Calculated properties

We ran r²SCAN on Mg2GeO4 (Fd-3m) and found that its computed E_gap is 4.1 eV. As measured, Mg2GeO4 (spinel, Fd-3m) has an optical gap of 5.1 eV (film, spectroscopic ellipsometry).

When monoclinic Mn-Ga compound MnGa6 (P21/m) is calculated with PBEsol+DMFT at 600 K with a fixed double counting, paramagnetic, the gap in the paramagnetic DMFT spectral function is 0.0 eV, the m*/m_band (DMFT) is 2.70, the Sommerfeld coefficient γ per formula unit from DMFT is 38.0 mJ/(mol K²), the maximum root-mean-square z component of the instantaneous local moment in DMFT is 2.54 μ_B and the maximum single-axis long-lived local moment of the paramagnetic phase from DMFT is 1.78 μ_B.